[PBE0-D3(BJ)//ωB97X-D3(BJ)] gaseous GeHMeCl, name: chlorohydrido(methyl)germanium (remark: not checked against measurements): vertical ionization energy = 8.43 eV, adiabatic ionization energy = 7.42 eV, vertical electron affinity = 1.22 eV, adiabatic electron affinity = 2.03 eV, anion vertical detachment energy = 2.62 eV
[PBE0-D3(BJ)//ωB97X-D3(BJ)] gas-phase ion-pair formation e⁻ + MoCl(OEt) → Mo(OEt)⁺ + Cl⁻ + e⁻ (remark: not checked against measurements): thermochemical threshold energy at 0 K = 7.83 eV
[HSE06 ΔSCF on r2SCAN geometries] a-InGaO (In:Ga = 1:1), O atom (of those within 4 Å) whose 1s level changes most at an O vacancy (charge 0) (remark: not checked against measurements; a learned potential made the glass; some sites may ionize in a larger cell; some sites aren't minima in HSE06; some sites include a lasting rearrangement of the glass): core-level O 1s binding-energy shift (relative to its element's mean in the defect-free film, mean over 16 sites) = -0.17 eV, core-level O 1s binding-energy shift (relative to its element's mean in the defect-free film, lowest of 16 sites) = -0.94 eV, core-level O 1s binding-energy shift (relative to its element's mean in the defect-free film, highest of 16 sites) = 1.23 eV, scatter (1σ) of the core-level O 1s binding-energy shift (over 16 sites) = 0.50 eV
[RPBE//rev-vdW-DF2] beta1-NiZn (P4/mmm) (remark: not checked against measurements): harmonic free energy of formation at 200 °C = -0.216 eV/atom, harmonic free energy of formation at 300 °C = -0.213 eV/atom, harmonic free energy of formation at 400 °C = -0.209 eV/atom
[r2SCAN] a-InGaZnO₄ obtained at a quenching rate of 3 K ps⁻¹, O atom (bonded to 1 In, 1 Ga and 1 Zn at 1.82 to 2.01 Å), sample 8, generated by quenching, no defect introduced (remark: such values missed their lab check; a learned potential made the glass): quadrupole coupling C_Q of ¹⁷O = 5.74 MHz, field-gradient asymmetry η = 0.33
[r2SCAN] amorphous multicomponent oxide with In, Ga and Zn cations in a mole ratio of 3:1:1, In atom (bonded to 5 O at 2.05 to 2.31 Å) (the lower in coupling of 2 such), sample 2, generated by quenching, no defect introduced (remark: such values missed their lab check, which had only other elements; a learned potential made the glass): quadrupole coupling C_Q of ¹¹⁵In = -254 MHz, field-gradient asymmetry η = 0.70
[r2SCAN+rVV10] 3-layer WSe₂ slab with the stacking sequence AbA-BaB-AbA, stacking listed bottom to top, anions in uppercase: lattice constant (fixed at the lone layer's) = 3.303 Å
[ωB97M-V//ωB97X-D3(BJ)] gaseous Ir(PF3)⁻, singlet, anion of: (trifluorophosphine)iridium (remark: a ground state's spin is unsure): electronic energy of the triplet relative to the singlet = 0.08 eV
[PBEsol] Ruddlesden-Popper Sr2TiO4 with 1 Sn for Ti in 4 formula units, stress-free, space group P4/m, the ideal Ruddlesden-Popper cell's axes a ≤ b, single domain at 0 K and fixed strain (remark: the same calculation in r2SCAN+rVV10 missed its lab check): mean static permittivity = 78.1, static permittivity along a = 108, static permittivity along b = 108, static permittivity along c = 18.5
[optB88-vdW//rev-vdW-DF2] adlayer of iPr-amd on Al/Co-terminated CoAl(110), 1.6 nm² cell, iPr-amd: N,N'-diisopropylacetamidinate (remark: not checked against measurements; a forced packing, past saturation): mean formation energy per adsorbate (2.5 per nm², against CH4(g), NH3(g) and H2(g)) = 6.23 eV
[HSE06 on r2SCAN geometries] crystalline InGaZnO₄ (R3m) at a substitutional Ta doping level of 1.4×10²¹/cm³ (In-site fraction 11.1%), Ga/Zn layer-ordered crystal, periodic neutral dopants, pristine r2SCAN cell, no SOC (remark: not checked against measurements): spectral weight kept by the unfolded band (at the Fermi surface) = 64 %, share of the band on Ta (at the Fermi surface) = 18 %, share of the band on the replaced atom before doping (at the Fermi surface) = 1.9 %
[r2SCAN+rVV10//rev-vdW-DF2] reaction TiF* + H* → Ti* + HF* on Al-terminated γ-TiAl(110) (remark: this method puts whole depositions too far uphill; the energy of spin polarization is rev-vdW-DF2's; the slab's lower magnetic state isn't used): reaction energy (each species adsorbed separately) = 2.73 eV
[r2SCAN] Ni₂Zn₃Si (Fd3̄m), r2SCAN lattice parameters and atomic positions: mean Fermi velocity = 6.39 ×10⁵ m/s
[LAK on r2SCAN geometries] amorphous multicomponent oxide with In, Ga and Zn cations in a mole ratio of 1:1:2, O atom (bonded to 1 In and 3 Zn at 1.92 to 2.19 Å), sample 3, generated by quenching, no defect introduced (remark: such values missed their lab check; a learned potential made the glass): quadrupole coupling C_Q of ¹⁷O = 1.12 MHz
[PBEsol ΔSCF on r2SCAN+rVV10 geometries] uncovered (111) face of iridium, N atom (in H3N2; bonded to H and N, and to 2 Ir of the surface) of the adsorbed product of the step N2H4 → NHNH2* + H* (N2H4 dissociates at a bond to H), coverage 0.98 × 10¹⁴ cm⁻² (remark: the product may have lower forms): core-level N 1s binding energy (from the Fermi level, calibrated to one measured line) = 399.84 eV
[scalar-relativistic r2SCAN] two-atom system of uncharged Ar and As in free space, lowest state found, a positive value means As is the positive end of the dipole: dipole moment (0.2 Å apart) = -0.69 D, dipole moment (0.25 Å apart) = -1.59 D, dipole moment (0.3 Å apart) = -3.37 D, dipole moment (0.35 Å apart) = -4.10 D, dipole moment (0.4 Å apart) = -3.16 D, dipole moment (0.45 Å apart) = -3.94 D
[PBEsol] H at the coincidence interface of Cu(111) with C-terminated 3C-SiC(-1-1-1), one solute atom per 0.72 nm², matched at 13:9 surface cells, rotated by 13.9°, SiC strained by -1.4% and -1.4% (remark: the same calculation in r2SCAN missed its lab check; an idealized interface, with no sites tried inside the SiC): Rice-Wang change in the work of separation per solute atom (negative if embrittling) (solute on the Cu fracture surface) = -0.47 eV
[ωB97M-V//r2SCAN+rVV10] atomic H adsorbed on 4H-SiC(0001), with one OH on each top Si atom, coverage of 1.02 × 10¹⁴ cm⁻² (remark: not checked against measurements; an idealized termination): adsorption energy (negative if bound) = 0.03 eV, adsorption energy (against half a free H2 molecule) = 2.38 eV
[r2SCAN on HSE06 geometries] alpha-aluminium oxide (R3̄c), Feᵢ, charge +1, spin 3/2, about Ci symmetry, nucleus: Al with 6 O at 1.84 to 1.98 Å, 3.69 Å from the atom with the most spin, mean of 2 alike (remark: the isotropic part lacks core polarization): isotropic ²⁷Al hyperfine coupling a = 1.24 MHz, axial ²⁷Al hyperfine coupling b (A∥ = a + 2b) = 0.43 MHz
[optB88-vdW//rev-vdW-DF2] the reaction MoH2Cp2* → MoH2(Cp)* + (Cp)* on Mo(110) precovered with 11.4 O per nm², 1.75 nm² cell (remark: the same calculation in rev-vdW-DF2 missed its lab check on clean surfaces' barriers; the layer has a lower arrangement that the search missed; the barrier may be far too high, as the path may not begin at the reactant's lowest pose; the clean surface was searched harder than the layer; it binds differently on the clean surface): energy of the transition state less that on the clean surface, both relative to the gas = 4.06 eV
[r2SCAN ΔSCF on r2SCAN+rVV10 geometries] uncovered (111) face of rhodium, F atom (bonded to W, and to Rh of the surface; one of 3 alike) of intact adsorbed WF6, coverage 1.01 × 10¹⁴ cm⁻² (remark: not checked against measurements): core-level F 1s binding-energy shift (relative to F bonded to W in gaseous WF6, after adding the adsorbate-free surface's work function) = -4.86 eV, initial-state part of the F 1s shift (relative to F bonded to W in gaseous WF6, after adding the adsorbate-free surface's work function) = -1.96 eV, final-state (screening) part of the F 1s shift (relative to F bonded to W in gaseous WF6, after adding the adsorbate-free surface's work function) = -2.90 eV
[ωB97X-D3(BJ)] gaseous Mo(NtBu)Cl⁻, triplet, anion of: (tert-butylimido)chloromolybdenum: Mo-N distance = 1.731 Å, Mo-Cl distance = 2.394 Å, Cl-Mo-N angle = 176 degrees
[rev-vdW-DF2] cyclo[CCCHCHCH] adsorbed on Al-terminated RuAl(100): shortest bond from adsorbate C to surface Al = 1.98 Å, longest C-C bond length within the adsorbate = 1.46 Å, C-H bond length within the adsorbate = 1.09 Å
[ωB97M-V//r2SCAN+rVV10 with a CCSD(T) cluster correction] Si(001)-(2×1):H surface, apart from the reacting sites, reaction SbH3(g) → SbH2* + H* (dissociative adsorption; SbH2 goes to the Ge atom and H to the Si atom) at the two atoms of one dimer (bare Si and bare Ge), surface supercell of 2.36 nm² (remark: not checked against measurements): adsorption energy before reaction (negative if bound) = -0.85 eV, reaction energy (from the separated reactants to the product) = -2.65 eV
[rev-vdW-DF2//r2SCAN+rVV10] clean (0001) facet of Ru, reaction HfCl4 → HfCl3* + Cl* at a full inhibitor layer of pivalic acid (bound by tBuCOOH → C5H9O2* + ½ H2; 3.8 per nm²), supercell area of 1.57 nm² (remark: not checked against measurements; the top may be a constrained point on the way into the layer): transition-state energy (relative to the separated reactants) = -0.08 eV, shift of the transition-state energy by the inhibitor (inhibited less uninhibited surface, each at its best site) = 2.25 eV
[HSE06 + Boltzmann transport with a constant mean free path] L21 Cu₂ZrIn, r2SCAN lattice parameters and atomic positions (remark: not checked against measurements): transverse orbital magnetoresistance Δρ/ρ (averaged over three axes, with field times mean free path at 100 T nm) = 0.20 %, transverse orbital magnetoresistance Δρ/ρ (averaged over three axes, with field times mean free path at 1000 T nm) = 11 %, longitudinal orbital magnetoresistance Δρ/ρ (averaged over three axes, with field times mean free path at 100 T nm) = 0.27 %, longitudinal orbital magnetoresistance Δρ/ρ (averaged over three axes, with field times mean free path at 1000 T nm) = 14 %
[r2SCAN+rVV10] isolated slab with 5 metal-atom layers built from bulk ferroelectric Pca21 Hf₀.₅Zr₀.₅O₂ in the (111) orientation, polarized along c, alternating planes of hafnium and zirconium, 4 oxygen per 45 Å² of each face exchanged for 2 fluorine apiece (remark: not checked against measurements): mean bond length of O bound to 3 cations (at the polarization's negative face) = 2.10 Å, mean Bader charge of O bound to 3 cations (at the polarization's negative face) = -1.29 e, mean bond length of O bound to 4 cations (at the polarization's negative face) = 2.18 Å, mean Bader charge of O bound to 4 cations (at the polarization's negative face) = -1.31 e
[ωB97M-V//ωB97X-D3(BJ)] gas-phase dipolar dissociation e⁻ + MoBr → Mo⁺ + Br⁻ + e⁻ (remark: not checked against measurements): thermochemical threshold energy at 0 K = 6.89 eV
[optB88-vdW//r2SCAN+rVV10] bare TiN(100) surface, reaction imidazole → N2C3H3* + H* (by N-H scission, with the H going to the surface's N), supercell area of 1.16 nm² (remark: not checked against measurements): reaction energy (from the separated reactants to the adsorbed products) = -0.66 eV
[HSE06 on r2SCAN geometries] a-GaZnO (Ga:Zn = 1:2), O atom (bonded to 1 Ga and 2 Zn at 1.80 to 1.93 Å), sample 2, generated by quenching, no defect introduced (remark: such values missed their lab check; a learned potential made the glass): quadrupole coupling C_Q of ¹⁷O = 4.27 MHz
[RPBE] NbSi₂(112̄0) surface Si vacancy (C40, Nb/Si-terminated), unreconstructed surface, lowest-energy termination (remark: the same calculation in r2SCAN missed its lab check on pure metals' adatoms; its lowest form is Si vacancy plus Si on Nb's site plus Nb on Si's site; a lower path may exist; this ideal face wouldn't be stable in equilibrium): migration barrier (across [001]) = 1.32 eV, activation energy of diffusion, formation plus migration (across [001], stoichiometric crystal at 300 °C) = 2.55 eV, migration barrier counted from the lowest metastable state on its path (across [001]) = 1.16 eV
[RPBE//rev-vdW-DF2] ScI₃ adsorbed on Al₃Sc(111) exposing both Al and Sc atoms (remark: the same calculation in rev-vdW-DF2 missed its lab check on binding energies): harmonic free energy of adsorption at 10 Pa (200 °C) = -0.80 eV, harmonic free energy of adsorption at 10 Pa (300 °C) = -0.52 eV, harmonic free energy of adsorption at 10 Pa (400 °C) = -0.24 eV